Formula, Space group, System, Method, Remark, Result
HfO2, Pca21, P on Hf's site, r2SCAN meta-GGA, -, "shortest P–O bond length, q = +1 1.55 angstrom; P off-site displacement, q = +1 0.75 angstrom; shortest P–O bond length, q = -1 1.65 angstrom; P off-site displacement, q = -1 0.58 angstrom"
B-tantalum pentoxide, -, substitutional phosphorus on the tantalum site (P_Ta), r2SCAN meta-GGA, this charge state isn't settled, "shortest P–O bond length, q = +2 1.51 angstrom; P off-site displacement, q = +2 0.64 angstrom; shortest P–O bond length, q = +1 1.50 angstrom; P off-site displacement, q = +1 1.62 angstrom"
cubic Sc2O3, Ia-3, interstitial P, r2SCAN meta-GGA, -, "shortest P–O bond length, q = +5 1.53 angstrom; shortest P–O bond length, q = +3 1.61 angstrom; shortest P–O bond length, q = +1 1.72 angstrom; shortest P–O bond length, q = -1 1.66 angstrom"
bixbyite dysprosium oxide, -, interstitial phosphorus atom (P_i), DD-RSH-CAM, -, "shortest P–O bond length, q = +5 1.52 angstrom; shortest P–O bond length, q = +3 1.59 angstrom; shortest P–O bond length, q = +1 1.64 angstrom; shortest P–O bond length, q = -1 1.90 angstrom; shortest P–Dy bond length, q = -3 2.47 angstrom"
cubic Y2O3, Ia-3, "P on Y's site, on the 24d site with 6 O neighbours at a mean 2.28 Å", DD-RSH-CAM, -, "shortest P–O bond length, q = +2 1.54 angstrom; P off-site displacement, q = +2 0.44 angstrom; shortest P–O bond length, q = 0 1.63 angstrom; P off-site displacement, q = 0 0.52 angstrom"
α-gallium oxide, "R-3c, No. 167", substitutional phosphorus on the gallium site (P_Ga), HSE06 hybrid DFT, this charge state isn't settled, "shortest P–O bond length, q = +2 1.68 angstrom; P off-site displacement, q = +2 0.17 angstrom; shortest P–O bond length, q = 0 1.68 angstrom; P off-site displacement, q = 0 0.28 angstrom"
hafnium silicate, "I41/amd, No. 141", substitutional phosphorus on the silicon site (P_Si), r2SCAN meta-GGA, this charge state isn't settled, "shortest P–O bond length, q = -3 1.69 angstrom; P off-site displacement, q = -3 0.90 angstrom"
α-tellurium dioxide, -, interstitial phosphorus atom (P_i), r2SCAN meta-GGA, this charge state isn't settled, "shortest P–O bond length, q = +5 1.53 angstrom; shortest P–O bond length, q = +4 1.52 angstrom; shortest P–O bond length, q = +3 1.51 angstrom; shortest P–O bond length, q = +1 1.54 angstrom; shortest P–O bond length, q = -1 1.56 angstrom"